Computed values

We ran PBEsol ΔSCF on r2SCAN geometries on the Si<sub>N</sub>–O<sub>i</sub> center in β-Si<sub>3</sub>N<sub>4</sub> (No. 176) (charge -1, on the N site with 3 Si at 1.73 to 1.74 Å, atom: N with 3 Si at 1.68 to 1.81 Å, 2.5 Å from the defect) (remark: such values missed their lab check) and found that its N 1s core-level shift relative to the same site in the perfect crystal is -1.14 eV and its N 1s core-level shift with respect to the site-averaged pristine bulk value is -1.04 eV.
We ran LDA on polar o-ZrO<sub>2</sub> co-doped with cation-site Ta (3.12%) and anion-site N (1.56%) (no applied stress, one quasirandom Zr<sub>31</sub>TaO<sub>63</sub>N supercell, single-domain homogeneous reversal by way of the T phase (P4_2/nmc)) (remark: not checked against measurements) and found that its ΔE<sub>sw</sub> (switching barrier) is 40.0 meV per formula unit, its energy difference between the reversed and initial states at fixed dopant positions is 0.1 meV per formula unit and its ferroelectric polarization P<sub>s</sub> along c, half of the total reversal 2P_s is 56.4 μC/cm².
We ran rev-vdW-DF2//r2SCAN+rVV10 on the reaction N-H* + MoOCl4 → N-MoOCl3* + HCl on (3 NH<sub>2</sub> + 1 NH<sub>3</sub>) per 4 top Al atoms on AlN(0001) (1.00 nm² periodic slab model) (remark: not checked against measurements; other bonds change too; the adsorbed by-product has given its proton to another atom; the polar slab has an unscreened field) and found that its reaction energy to the adsorbed products, relative to the separated reactants is -1.00 eV and its energy of desorption of the volatile product is 0.47 eV.
When the reaction OH* → O* + H* (ligand's decomposition on a metal; following H2O → OH* + H) on bare Mo(110) (1.12 nm² cell) is calculated with r2SCAN+rVV10, the R(O-H) in the transition-state geometry, bond broken is 1.16 Å and the lower bound on ν<sub>imag</sub> at the transition state is 1120 cm^-1.
We ran LAK on r2SCAN geometries on a Ga atom (bonded to 4 O; 3.78 Å from the defect) at interstitial H (charge -1; as H on metal; nearest metals Zn at 1.7 Å, Ga at 1.7 Å, Zn at 2.3 Å, Zn at 2.7 Å and Ga at 3.1 Å) in amorphous mixed oxide of indium, gallium and zinc in the atomic proportions 4:1:1 (remark: such values missed their lab check; a learned potential made the glass; usually not the lowest form at this charge) and found that its C_Q (e²qQ/h) of ⁷¹Ga is 18.9 MHz.
We ran PBEsol on Ta 4-mer on clean Si(100) reconstructed p(2×2) with buckled dimers (unreacted with the surface) (remark: the same calculation in r2SCAN+rVV10 missed its lab check; an atom lies within the surface; may include a change of the surface itself; the flat form isn't level) and found that its energy of the heaped or upright form less the flat-lying form is 1.56 eV.
When the (011) surface of RhSi (Pnma) (outer planes as cut: Si2/Si2/Rh2/Rh2 at depths of 0.0/1.1/1.8/2.1 Å, axes: 5.6 × 3.1 × 6.4 Å) is calculated with optB88-vdW//rev-vdW-DF2 (remark: not checked against measurements), the E<sub>surf</sub> (at mid-range chemical potentials) is 1.93 J/m^2.
We ran rev-vdW-DF2 on the nickel (111) surface with adsorbed HCOO (periodic surface cell of 0.85 square nanometres) and found that its Φ(θ = 4.7 nm⁻²) is 4.41 eV, its adsorbate Bader charge, averaged over the adlayer, at 4.7 adsorbates/nm² is -0.59 e, its Φ(θ = 5.9 nm⁻²) is 4.30 eV, its adsorbate Bader charge, averaged over the adlayer, at 5.9 adsorbates/nm² is -0.57 e, its Φ(θ = 7.1 nm⁻²) is 4.20 eV and its adsorbate Bader charge, averaged over the adlayer, at 7.1 adsorbates/nm² is -0.56 e.
When the reactant complex of the gas-phase reaction MoOCl4 + cyclo[OSiH2OSiH2] → MoO(OSiH2OSiH2Cl)Cl3 (singlet; second reactant: a molecular model of a siloxane ring of two Si; surface modeled: silica) is calculated with r2SCAN-D4//ωB97X-D3(BJ) (remark: not checked against measurements), the H<sub>rel</sub> (298 K, separated reactants as zero) is -70.0 kJ/mol.
We ran r2SCAN ΔSCF on r2SCAN+rVV10 geometries on an O atom (in CHO2; bonded to H and C) of reacted HCOOH (split into CHO2 (on Al and Ru) and H (on Ru)) on bare, unpassivated (110) RuAl (adsorption density 1.00 nm⁻²) (remark: its lab check passed, but had no case like this; other products may be lower) and found that its O 1s BE (vs. E<sub>F</sub>, one-point calibration to experiment) is 532.78 eV.
When the reaction W(CO)6* → W(CO)5* + CO* on Si-terminated tetragonal WSi2(112) is calculated with harmonic transition-state theory on optB88-vdW//rev-vdW-DF2 (remark: the same calculation in rev-vdW-DF2 missed its lab check on barriers; the barrier may be far too high, as the path may not begin at the reactant's lowest pose), the log10 of the forward rate constant in s⁻¹ at 200 °C is 8.0, the log10 of the forward rate constant in s⁻¹ at 300 °C is 8.6, the log10 of the forward rate constant in s⁻¹ at 400 °C is 9.1, the log10 of the reverse rate constant in s⁻¹ at 300 °C, per site at unit coverages is 6.3 and the log10 of the reaction probability per gas-surface collision at 300 °C is -2.7.
We ran PBEsol (partly with r2SCAN force constants) + T-matrix and Boltzmann transport on the Cl<sub>C</sub> defect in 3C-SiC (charge state +3, free-carrier scattering neglected, defect concentration 1 × 10²⁰ cm⁻³) (remark: the same calculation in r2SCAN missed its lab check on dopants that give free carriers; the defect's scattering is probably a little low; from a small supercell, whose images affect the defect strongly) and found that its average rate of phonon scattering by defects at 2 THz is 0.20 ns⁻¹, its average rate of phonon scattering by defects at 3 THz is 1.2 ns⁻¹, its average rate of phonon scattering by defects at 4 THz is 5.8 ns⁻¹, its average rate of phonon scattering by defects at 6 THz is 180 ns⁻¹, its average rate of phonon scattering by defects at 8 THz is 140 ns⁻¹ and its average rate of phonon scattering by defects at 12 THz is 85 ns⁻¹.